Within transition-state theory on r2SCAN+rVV10, the reaction O-MoCl2(OH)2* + H2O → O-MoCl(OH)3* + HCl (co-reactant's ligand exchange; following O-H* + MoCl5 → O-MoCl4* + HCl and then O-MoCl4* + H2O → O-MoCl3(OH)* + HCl and then O-MoCl3(OH)* + H2O → O-MoCl2(OH)2* + HCl; the grafted Mo is bonded to one O of the surface) on OH-terminated α-cristobalite SiO2(101), 4.9 single SiOH/nm² (surface cell area 1.63 nm²) (remark: this method missed its lab check on barriers; a lower path may exist; other bonds change too; the products lie above the transition state) is found to have a log₁₀ of the rate of crossing the barrier from the gas, per free site, in s⁻¹, at p = 1 Torr and T = 100 °C of 2.6, a log₁₀ of the rate of crossing the barrier from the gas, per free site, in s⁻¹, at p = 1 Torr and T = 200 °C of 2.3, a log₁₀ of the rate of crossing the barrier from the gas, per free site, in s⁻¹, at p = 1 Torr and T = 300 °C of 2.1, a log₁₀ of the rate of crossing the barrier from the gas, per free site, in s⁻¹, at p = 1 Torr and T = 400 °C of 2.0, a log10 of the rate coefficient in s⁻¹ for crossing the barrier out of the adsorbed state at 100 °C of 3.3 and a log10 of the rate coefficient in s⁻¹ for crossing the barrier out of the adsorbed state at 200 °C of 5.3.
The etch step (*Si)2(*SiCl)SiCl + MeOH(g) → (*Si)2(*SiCl)Si(OCH3) + HCl(g) (MeOH replacing Cl) on Cl-terminated Si(100)-(2×1) (one Cl per dimer atom) (1.18 nm² supercell) was studied in transition-state theory on r2SCAN+rVV10 (remark: this method missed its lab check on barriers), where its base-10 logarithm of the reaction rate in s⁻¹ per unoccupied site, starting from the gaseous reactant at 1 Torr and 25 °C equals -6.5, its base-10 logarithm of the reaction rate in s⁻¹ per unoccupied site, starting from the gaseous reactant at 1 Torr and 250 °C equals -3.3, its base-10 logarithm of the reaction rate in s⁻¹ per unoccupied site, starting from the gaseous reactant at 1 Torr and 600 °C equals -1.4, its common logarithm of the rate coefficient in s⁻¹ for crossing the barrier from the adsorbed state at 25 °C equals 0.3 and its common logarithm of the rate coefficient in s⁻¹ for crossing the barrier from the adsorbed state at 250 °C equals 4.5.